Calculated properties

InAlS3 (space group R3c), -4.5% uniaxial strain along [0001] | DSH | theoretical Eg^dir: 3.033 eV